{"compound": "β-Si3N4", "space_group": "P63/m", "system": "Si on N's site next to a vacancy of N, charge +1, spin 1/2, on the N site with 3 Si at a mean 1.73 Å and the N site with 3 Si at a mean 1.74 Å, about C1 symmetry, nucleus: Si with 3 N at 1.73 Å, with the most spin", "method": "r2SCAN on HSE06 geometries", "net spin on the atom (in its Voronoi cell) [electrons]": 0.286}
{"compound": "diamond cubic Si", "system": "defect pair of a substitutional C impurity and a substitutional Zn impurity, charge 0, spin 1, about C3v symmetry, nucleus: Si with 4 Si at 2.35 to 2.37 Å, 3.86 Å from the atom with the most spin, mean of 6 alike", "method": "PBEsol on HSE06 geometries", "net spin on the atom (in its Voronoi cell) [electrons]": 0.032}